LaCu$_{2}$ (P6/mmm, no. 191), 1.5 GPa | DFT-PBEsol | volumetric strain: -2.211 %
ZrSi$_{2}$O$_{6}$ (C2, no. 5) | DFT-PBEsol | calculated density: 2.889 g/cm3 | nearest-neighbor distance averaged over all atoms: 1.658 angstrom | lattice parameter a: 9.897 angstrom | unit cell dimension b: 4.886 angstrom | cell parameter along the c axis: 5.791 angstrom | β (conventional cell): 92.22 deg
Pb2BiTaO6 (Pmm2) | DFT-PBE (remark: doubtful: it includes the strain energy of another functional's geometry) | formation energy from the elements: -1.70 eV/atom
EuBi$_{3}$ (P4/mmm, no. 123), same cell size and shape as EuSn$_{3}$ | DFT-PBEsol | magnetization M: 0.00 μ_B/atom